WRuIrRh (F222) by OFR2 → density of electronic states g(E) within roughly 0.4 eV on either side of the Fermi level 0.787 states/eV per atom
rock salt SnSe (Fm-3m, #225), +2.4% [110] uniaxial strain by GGA-PBEsol → computed electronic band gap 0.00 eV [measured: unstrained SnSe (Pnma): band gap = 0.9 eV (indirect)]
AlSbO2 (C2/m, #12) by TM → density of electronic states g(E) within roughly 0.4 eV on either side of the Fermi level 0.161 states/eV per atom
Cu8Ru3Ni (P-3m1, #164), at the lattice parameters of Co3NiCu8 by GGA-PBEsol → density of electronic states g(E) within roughly 0.4 eV on either side of the Fermi level 0.656 states/eV per atom
AlAgO2 (P63/mmc, #194), +1.5% biaxial strain parallel to (11-20), zero out-of-plane strain by r²SCAN → elastic strain energy 7.070 meV atom⁻¹, direction-averaged in-plane stress σip (positive for tension) 6.587 GPa
W3NiB4 (Cm, #8), +3.6% shear, axes [100] and [010] by r²SCAN → softest optical mode frequency at q = 0 (negative if unstable) 97.56 cm-1
Ir2HfSi2 (I4/mmm, #139) by GGA-PBEsol → softest optical mode frequency at q = 0 (negative if unstable) 79.81 cm-1
ordered Mg0.5Zn0.5S (P-4m2, #115) by GGA-PBEsol → volume per atom 20.8 Å^3/atom